First-principles data

| Formula | Functional | Remark | Result |
|---|---|---|---|
| In0.5625Al0.4375As/AlAs0.375Sb0.625 interface grown on AlAs0.375Sb0.625(110) | HSE06 with spin–orbit coupling | - | electron barrier from the first layer into the second 0.634 eV; hole barrier from the first layer into the second -0.234 eV; calculated first layer's gap 1.095 eV; calculated second layer's gap 1.495 eV |
| SrTiO3/La0.5Bi0.5InO3 interface grown on LaAl0.5Y0.5O3(001) | a dielectric-dependent hybrid with spin–orbit coupling | this method failed a lab check: barrier for electrons | electron barrier from the first layer into the second 1.068 eV |
| AlAs/Zn0.75Mg0.25S0.1875Se0.8125 on Ge(110) | HSE06 with spin–orbit coupling | this method failed a lab check: barrier for electrons | electron barrier from the first layer into the second -0.152 eV |
| Si0.78125Ge0.15625Sn0.0625/Ge interface grown on Si0.5Ge0.5(001) | HSE06 with spin–orbit coupling | - | electron barrier from the first layer into the second 0.401 eV; hole barrier from the first layer into the second -0.635 eV; calculated first layer's gap 0.915 eV; calculated second layer's gap 0.681 eV |
| Al0.375Ga0.625As/In0.625Al0.375P interface grown on GaAs(001) | HSE06 with spin–orbit coupling | - | electron barrier from the first layer into the second -0.044 eV; hole barrier from the first layer into the second 0.417 eV; calculated first layer's gap 1.812 eV; calculated second layer's gap 2.185 eV |
| Sr0.5Pb0.5TiO3/KNbO3 interface grown on PrScO3(001) | a dielectric-dependent hybrid with spin–orbit coupling | this method failed a lab check: barrier for electrons | electron barrier from the first layer into the second -0.550 eV |
| InP/In0.6875Ga0.3125P on InP(001) | HSE06 with spin–orbit coupling | - | electron barrier from the first layer into the second 0.074 eV; hole barrier from the first layer into the second -0.129 eV; calculated first layer's gap 1.384 eV; calculated second layer's gap 1.329 eV |
| Zn0.0625Mg0.9375S/Zn0.875Mg0.125S0.5Te0.5 interface grown on GaAs(110) | HSE06 with spin–orbit coupling | - | electron barrier from the first layer into the second -0.146 eV; hole barrier from the first layer into the second -2.006 eV; calculated first layer's gap 4.372 eV; calculated second layer's gap 2.220 eV |
| InAs/In0.625Ga0.375As0.625Sb0.375 interface grown on Al0.9375Ga0.0625Sb(001) | HSE06 with spin–orbit coupling | - | electron barrier from the first layer into the second 0.223 eV; hole barrier from the first layer into the second -0.259 eV; calculated first layer's gap 0.182 eV; calculated second layer's gap 0.145 eV |
| In0.6875Ga0.3125As0.625Sb0.375/GaSb interface grown on GaSb(001) | HSE06 with spin–orbit coupling | - | electron barrier from the first layer into the second 0.687 eV; hole barrier from the first layer into the second -0.259 eV; calculated first layer's gap 0.160 eV; calculated second layer's gap 0.589 eV |
| Al0.375Ga0.625P0.8125Sb0.1875/In0.1875Al0.1875Ga0.625As interface grown on GaAs(001) | HSE06 with spin–orbit coupling | - | electron barrier from the first layer into the second -0.081 eV; hole barrier from the first layer into the second -0.191 eV; calculated first layer's gap 1.608 eV; calculated second layer's gap 1.336 eV |
| Zn0.875Mg0.125S0.6875Te0.3125/Cd0.0625Mg0.9375S interface grown on GaAs(001) | HSE06 with spin–orbit coupling | - | electron barrier from the first layer into the second 0.402 eV; hole barrier from the first layer into the second 1.787 eV; calculated first layer's gap 2.099 eV; calculated second layer's gap 4.288 eV |
| In0.4375Ga0.5625As0.0625P0.9375/GaAs0.375P0.625 interface grown on GaAs0.375P0.625(001) | HSE06 with spin–orbit coupling | - | electron barrier from the first layer into the second 0.105 eV; hole barrier from the first layer into the second -0.043 eV; calculated first layer's gap 1.974 eV; calculated second layer's gap 2.037 eV |
| Ba0.5Pb0.5SnO3/PbZrO3 interface grown on PbZrO3(001) | a dielectric-dependent hybrid with spin–orbit coupling | this method failed a lab check: barrier for electrons | electron barrier from the first layer into the second 1.461 eV |
| AlSb/In0.875Ga0.125As interface grown on InAs(001) | HSE06 with spin–orbit coupling | - | electron barrier from the first layer into the second -1.353 eV; hole barrier from the first layer into the second 0.190 eV; calculated first layer's gap 1.419 eV; calculated second layer's gap 0.256 eV |
| InAs/GaAs0.125Sb0.875 interface grown on InP(001) | HSE06 with spin–orbit coupling | - | electron barrier from the first layer into the second 0.941 eV; hole barrier from the first layer into the second -0.600 eV; calculated first layer's gap 0.319 eV; calculated second layer's gap 0.659 eV |
| Ge/Si0.46875Ge0.5Sn0.03125 interface grown on Ge(001) | HSE06 with spin–orbit coupling | - | electron barrier from the first layer into the second -0.249 eV; hole barrier from the first layer into the second 0.252 eV; calculated first layer's gap 0.716 eV; calculated second layer's gap 0.718 eV |
| GaSb/CdS0.625Te0.375 interface grown on InAs(110) | HSE06 with spin–orbit coupling | this method failed a lab check: barrier for electrons | electron barrier from the first layer into the second -0.552 eV |
| Si0.5625Ge0.4375/Si0.65625Ge0.28125Sn0.0625 on Si(001) | HSE06 with spin–orbit coupling | - | electron barrier from the first layer into the second -0.074 eV; hole barrier from the first layer into the second -0.052 eV; calculated first layer's gap 0.816 eV; calculated second layer's gap 0.691 eV |
| SrHfO3/Sr0.5Pb0.5SnO3 interface grown on NdScO3(001) | a dielectric-dependent hybrid with spin–orbit coupling | this method failed a lab check: barrier for electrons | electron barrier from the first layer into the second -2.054 eV |
| Ba0.5Pb0.5SnO3/BaTiO3 interface grown on KTaO3(001) | a dielectric-dependent hybrid with spin–orbit coupling | this method failed a lab check: barrier for electrons | electron barrier from the first layer into the second 0.004 eV |
| In0.8125Ga0.1875As0.0625P0.9375/In0.875Al0.125As0.5625P0.4375 interface grown on InP(001) | HSE06 with spin–orbit coupling | - | electron barrier from the first layer into the second -0.110 eV; hole barrier from the first layer into the second -0.171 eV; calculated first layer's gap 1.317 eV; calculated second layer's gap 1.036 eV |
| Si0.59375Ge0.40625/Si0.46875Ge0.53125 interface grown on Si0.4375Ge0.5625(001) | HSE06 with spin–orbit coupling | - | electron barrier from the first layer into the second 0.129 eV; hole barrier from the first layer into the second -0.072 eV; calculated first layer's gap 0.890 eV; calculated second layer's gap 0.947 eV |
| MgS0.8125Te0.1875/Hg0.125Cd0.875S interface grown on InP(110) | HSE06 with spin–orbit coupling | - | electron barrier from the first layer into the second -1.438 eV; hole barrier from the first layer into the second 0.232 eV; calculated first layer's gap 3.035 eV; calculated second layer's gap 1.829 eV |
| Al0.5625Ga0.4375As/In0.375Al0.625P interface grown on GaAs(110) | HSE06 with spin–orbit coupling | - | electron barrier from the first layer into the second -0.240 eV; hole barrier from the first layer into the second 0.490 eV; calculated first layer's gap 1.943 eV; calculated second layer's gap 2.192 eV |
| GaAs/Al0.6875Ga0.3125As on GaAs(001) | HSE06 with spin–orbit coupling | - | electron barrier from the first layer into the second 0.253 eV; hole barrier from the first layer into the second 0.397 eV; calculated first layer's gap 1.304 eV; calculated second layer's gap 1.954 eV |
| InAs/Al0.375Ga0.625As0.0625Sb0.9375 interface grown on GaSb(110) | HSE06 with spin–orbit coupling | - | electron barrier from the first layer into the second 1.169 eV; hole barrier from the first layer into the second -0.419 eV; calculated first layer's gap 0.253 eV; calculated second layer's gap 1.004 eV |
| AlP/Al0.25Ga0.75P interface grown on Al0.25Ga0.75P(110) | HSE06 with spin–orbit coupling | - | electron barrier from the first layer into the second 0.466 eV; hole barrier from the first layer into the second -0.438 eV; calculated first layer's gap 2.208 eV; calculated second layer's gap 2.236 eV |
| NaNbO3/SrTiO3 interface grown on SrTiO3(001) | a dielectric-dependent hybrid with spin–orbit coupling | this method failed a lab check: barrier for electrons | electron barrier from the first layer into the second 0.312 eV |
| Al0.75Ga0.25As0.0625Sb0.9375/In0.3125Ga0.6875As0.5625Sb0.4375 interface grown on In0.125Ga0.875Sb(001) | HSE06 with spin–orbit coupling | - | electron barrier from the first layer into the second -1.036 eV; hole barrier from the first layer into the second -0.221 eV; calculated first layer's gap 1.352 eV; calculated second layer's gap 0.095 eV |
| LaScO3/KNbO3 interface grown on K0.5Ag0.5Ta0.5Sb0.5O3(001) | a dielectric-dependent hybrid with spin–orbit coupling | this method failed a lab check: barrier for electrons | electron barrier from the first layer into the second -3.318 eV |
| Al0.1875Ga0.8125N/GaN interface grown on GaN(0001) | HSE06 with spin–orbit coupling | - | electron barrier from the first layer into the second -0.211 eV; calculated first layer's gap 3.572 eV; calculated second layer's gap 3.223 eV |